Task: estimate the r2SCAN meta-GGA result for the (103) Sr2Cu2ZnO2S2 surface (#139) (top layer Sr, then Cu, from the bulk band edges).
Answer: ionization energy 2.84 eV

Q: What does r2SCAN with HSE06 band edges give for antisite sodium on the antimony sublattice in Na3SbO3 (#217) (growth conditions most conducive to defect formation) (remark: further charges may be stable)?
A: The formation energy with Fermi level in mid gap is 2.79 eV.

Task: estimate the r2SCAN meta-GGA result for a single B ↔ Y site swap in Y2B3C2 (#65) (charge: 0) (remark: ends as another defect, in which an exchanged atom lies far from the site that it was given).
Answer: energy to exchange two nearby atoms 8.83 eV

Q: What does r2SCAN with HSE06 band edges give for a fluorine-for-oxygen substitution in Sr2SmSbO6 (#14) (Wyckoff position 4e at (0.18, 0.03, 0.27))?
A: The emission width at 300 K (hole capture at charge -1) is 0.75 eV.

Task: estimate the r2SCAN with HSE06 band edges result for a vacant oxygen site in Ba5V3O12F apatite (atomic position 12i: 0.09, 0.35, 0.58) (remark: further charges may be stable).
Answer: zero phonon line (electron capture at charge +2) 2.84 eV, relaxation energy (electron capture at charge +2) 1.53 eV, emission peak if radiative (electron capture at charge +2) 1.32 eV and emission width at 300 K (electron capture at charge +2) 0.74 eV

Task: estimate the r2SCAN+rVV10 on a learned potential's paths result for Cd_{i} migration in cubic CdSe (#216) (ion charge: 2, path: the easiest).
Answer: migration barrier 0.49 eV

Task: estimate the r2SCAN meta-GGA result for the (001) ZrSi2 surface (#63) (top layer ZrSi2, then ZrSi2).
Answer: tensile surface stress averaged over directions 1.8 N/m

Q: What does r2SCAN with HSE06 band edges give for a vacant zinc site in MgZn3S4 (#215) (remark: further charges may be stable)?
A: The zero phonon line (electron capture at charge -1) is 2.01 eV, the relaxation energy (electron capture at charge -1) is 0.49 eV, the mean phonon energy (electron capture at charge -1) is 28 meV, the lower bound on the Huang Rhys factor (electron capture at charge -1) is 17.3, the classical barrier to nonradiative capture (electron capture at charge -1) is 1.16 eV and the emission peak if radiative (electron capture at charge -1) is 1.51 eV.

Task: estimate the r2SCAN with HSE06 band edges result for interstitial H in AgZnVO4 (I-4) (in equilibrium with the phases into which the crystal would decompose).
Answer: formation energy with Fermi level at valence band top (charge +1) -0.73 eV, formation energy with Fermi level at valence band top (charge 0) 1.96 eV and formation energy with Fermi level at valence band top (charge -1) 5.39 eV

Q: What does r2SCAN meta-GGA give for the (311) half-Heusler DyPtSb surface (top layer half a plane of Dy, then Sb, from the bulk band edges) (remark: 4f levels left out)?
A: The electron affinity is 2.71 eV.

Q: What does r2SCAN with HSE06 band edges give for interstitial H in FeAs4 (C2221)?
A: The transition level above valence band (+1/-1) is 1.38 eV and the transition level below conduction band (+1/-1) is 0.12 eV.

Q: What does r2SCAN+rVV10 give for the (11-1) Cd2Zn2TeSe3 surface (#5) (top layer Se, then CdZn, from the bulk band edges)?
A: The electron affinity is 4.55 eV.

Q: What does r2SCAN meta-GGA give for the (010) GaO surface (#44) (top layer half a plane of O, then Ga, from the bulk band edges)?
A: The ionization energy is 7.11 eV.

Task: estimate the HSE06 hybrid DFT result for a hydrogen interstitial in tetragonal LaVO4.
Answer: transition level above valence band (+1/0) 3.20 eV and transition level below conduction band (+1/0) 1.39 eV

Q: What does HSE06 hybrid DFT give for a vacant nitrogen site in Mg2InPN4 (#31) (Wyckoff site 4b, x = 0.21, y = 0.82, z = 0.1)?
A: The transition level above valence band (+3/+2) is 0.51 eV, the transition level below conduction band (+3/+2) is 2.71 eV, the transition level above valence band (+2/+1) is 0.52 eV, the transition level below conduction band (+2/+1) is 2.69 eV, the transition level above valence band (+1/0) is 2.38 eV and the transition level below conduction band (+1/0) is 0.83 eV.

Task: estimate the r2SCAN+rVV10 result for the (011) C24H32CuN4O6 surface (#2) (top layer 2 H (out of C2H3), then O, H (out of 3 H), 2 H (out of 3 H), 2 H, C, N, C2H (out of C2H3) and 2 C).
Answer: moment within spheres of topmost atoms (Cu) 0.66 μB

Task: estimate the r2SCAN with HSE06 band edges result for a vacant copper site in La3CuGeS7 (#173) (growth conditions most conducive to defect formation).
Answer: formation energy with Fermi level at valence band top (charge +1) 0.72 eV and formation energy with Fermi level at valence band top (charge -1) 1.24 eV

Task: estimate the r2SCAN with HSE06 band edges result for Cr on Sn's site in In4Sn3O12 (P1) (site 1a at 0.4 0.69 0.86).
Answer: zero phonon line (hole capture at charge +1) 1.40 eV, relaxation energy (hole capture at charge +1) 0.73 eV, mean phonon energy (hole capture at charge +1) 57 meV, lower bound on the Huang Rhys factor (hole capture at charge +1) 12.7, classical barrier to nonradiative capture (hole capture at charge +1) 0.16 eV and emission peak if radiative (hole capture at charge +1) 0.67 eV

Task: estimate the r2SCAN meta-GGA result for the complex formed by a tin-for-zinc substitution and a vacant oxygen site in wurtzite ZnO (#186) (remark: Sn_Zn–v_O(+4) may not be converged).
Answer: metastable transition level above valence band (+4/+3) -0.66 eV

Task: estimate the r2SCAN meta-GGA result for the (010) Co3Ga2Ge surface (#65) (top layer Ga, then Co).
Answer: outer atoms move out from slab middle (Ga) 0.13 Å

Task: estimate the r2SCAN meta-GGA result for the (001) CsCN7 surface (#19) (top layer N, then N).
Answer: outer atoms move out from slab middle (N) -0.17 Å

Q: What does r2SCAN with HSE06 band edges give for a vacant lithium site in LiSi2N3 (#36) (remark: further charges may be stable)?
A: The transition level above valence band (0/-1) is 1.32 eV and the transition level below conduction band (0/-1) is 5.19 eV.

Task: estimate the r2SCAN meta-GGA result for the (001) Ruddlesden-Popper Ca3Ru2O7 surface (top layer 2 O, then Ca and, on the other side, top layer 2 O, then 2 Ca).
Answer: mean surface energy 1.30 J/m² and mean tensile surface stress averaged over directions -0.3 N/m

Task: estimate the r2SCAN with HSE06 band edges result for a gold-for-tantalum substitution in B-Ta2O5 (#15).
Answer: unpaired electrons (charge +3) 1, unpaired electrons (charge +2) 0.00, unpaired electrons (charge +1) 1, unpaired electrons (charge 0) 0.00, unpaired electrons (charge -1) 1 and unpaired electrons (charge -2) 0.00

Q: What does HSE06 hybrid DFT give for a vacant oxygen site in InNbO4 (#13) (4g site at (0.24, 0.12, 0.6)) (remark: further charges may be stable)?
A: The transition level above valence band (+2/0) is 3.36 eV, the transition level below conduction band (+2/0) is 1.51 eV, the transition level above valence band (0/-1) is 3.98 eV and the transition level below conduction band (0/-1) is 0.89 eV.

Task: estimate the r2SCAN meta-GGA result for the (101) Sr3V2H2O5 surface (#71) (top layer half a plane of Sr, then H, Sr and O).
Answer: moment within spheres of topmost atoms (V) 1.22 μB

Q: What does HSE06 hybrid DFT give for the (11-1) In3GaN4 surface (#8) (top layer In2N2, then InGaN2, from the bulk band edges)?
A: The ionization energy is 5.25 eV.

Task: estimate the HSE06 hybrid DFT result for the complex formed by a hafnium-for-silicon substitution and a vacant silicon site in alpha-quartz SiO2 (#154) (remark: a lower state of Hf_Si–v_Si(+1) may be missing; Hf_Si–v_Si can rearrange into a lower defect).
Answer: binding energy (positive if they attract) (Fermi level at the valence band's top) 3.40 eV

Task: estimate the r2SCAN with HSE06 band edges result for a niobium-for-hafnium substitution in K2HfH6 (#189) (atomic chemical potentials pinned by the products of host decomposition).
Answer: formation energy with Fermi level in mid gap 0.45 eV

Q: What does r2SCAN+rVV10 with HSE06 band edges give for F on Te's site in wurtzite CdTe (P63mc)?
A: The emission width at 300 K (hole capture at charge -1) is 0.34 eV.

Q: What does r2SCAN with HSE06 band edges give for a phosphorus-for-silicon substitution in SrAg2SiS4 (#23) (growth conditions most conducive to defect formation) (remark: further charges may be stable)?
A: The formation energy with Fermi level in mid gap is 1.39 eV.

Q: What does HSE06 hybrid DFT give for a sulfur-for-arsenic substitution in TaRuAs (#216)?
A: The transition level above valence band (+1/0) is 1.33 eV and the transition level below conduction band (+1/0) is 0.00 eV.